With rev-vdW-DF2, we obtain for an ordered monolayer of the sulfonic acid C18H38O3S (R-SO3H → RSO3* + H*, R = octadecyl, H* on a surface anion) on bare (-111) surface of the monoclinic polymorph of HfO2 (molecular coverage 4.58 nm⁻², 2 per periodic cell) (remark: this kind of calculation missed its lab check; such changes were mostly too negative) a vacuum level shift ΔE_vac on coating, excluding band bending of -0.70 eV.

With BEEF-vdW on rev-vdW-DF2 geometries, we obtain for an ordered monolayer of the thiol C7H8S (R-SH → RS* + ½ H2, R = benzyl) on pristine Cu(111) (molecular coverage 4.55 nm⁻², 2 per periodic cell) (remark: this kind of calculation missed its lab check; without the metal adatoms that real thiolates bind; such changes were mostly too negative) a work function difference (coated minus uncoated) of -1.00 eV.

With optB88-vdW on rev-vdW-DF2 geometries, we obtain for an ordered monolayer of the amine C12H27N (R-NH2 → RNH2*, R = dodecyl) on bare Co(0001) (4.76 molecules per nm², 1 per cell) (remark: this kind of calculation missed its lab check; such changes were mostly too negative; noisy by about 0.05 eV) a work function difference (coated minus uncoated) of -2.96 eV.

Calculations on an ordered monolayer of the aminosilane C10H17NSi (O-H* + R-SiMe2(NMe2) → O-SiMe2R* + HNMe2, R = phenyl) on OH-covered (0001) face of α-Al2O3 bearing 15.3 bridging OH groups per square nanometre (molecular coverage 3.41 nm⁻², 2 per periodic cell) with r²SCAN+rVV10 on rev-vdW-DF2 geometries (remark: this kind of calculation missed its lab check; such changes were mostly too negative; includes a rearrangement of the surface) yield a vacuum level shift ΔE_vac on coating, excluding band bending of 1.11 eV.

With r²SCAN+rVV10 on rev-vdW-DF2 geometries, we obtain for an ordered monolayer of the thiol C12H26S (R-SH → RS* + ½ H2, R = dodecyl) on bare Mo(110) (4.77 molecules per nm², 1 per cell) (remark: this kind of calculation missed its lab check; such changes were mostly too negative) a work function difference (coated minus uncoated) of -2.12 eV.

Calculations on an ordered monolayer of the phosphonic acid C2H7O3P (R-PO(OH)2 → RPO3H* + ½ H2, R = ethyl) on pristine W(110) (molecular coverage 4.04 nm⁻², 2 per periodic cell) with rev-vdW-DF2 (remark: this kind of calculation missed its lab check; such changes were mostly too negative) yield a work function difference (coated minus uncoated) of -2.99 eV.

Calculations on an ordered monolayer of the phosphonic acid C12H27O3P (R-PO(OH)2 → RPO3H* + H*, R = dodecyl, H* on a surface anion) on bare monoclinic WO3(001) (3.69 molecules per nm², 2 per cell) with rev-vdW-DF2 (remark: this kind of calculation missed its lab check; such changes were mostly too negative; protons moved, so the layer isn't quite the equation's product) yield a vacuum level shift ΔE_vac on coating, excluding band bending of -2.03 eV.

With rev-vdW-DF2, we obtain for an ordered monolayer of the carboxylic acid C13H26O2 (R-COOH → RCOO* + H*, R = dodecyl, H* on a surface anion) on bare anatase TiO2(101) (5.17 molecules per nm², 2 per cell) (remark: this kind of calculation missed its lab check; such changes were mostly too negative) a vacuum level shift ΔE_vac on coating, excluding band bending of -1.05 eV.

Calculations on an ordered monolayer of the thiol C12H10S (R-SH → RS* + ½ H2, R = biphenyl-4-yl) on pristine Ru(0001) (molecular coverage 3.17 nm⁻², 1 per periodic cell) with BEEF-vdW on rev-vdW-DF2 geometries (remark: this kind of calculation missed its lab check; such changes were mostly too negative) yield a work function difference (coated minus uncoated) of -1.29 eV.

Calculations on an ordered monolayer of the carboxylic acid C13H10O2 (R-COOH → RCOO* + ½ H2, R = biphenyl-4-yl) on clean TiN(100) (molecular coverage 3.2 nm⁻², 2 per periodic cell) with rev-vdW-DF2 (remark: this kind of calculation missed its lab check; such changes were mostly too negative) yield a work function difference (coated minus uncoated) of 0.11 eV.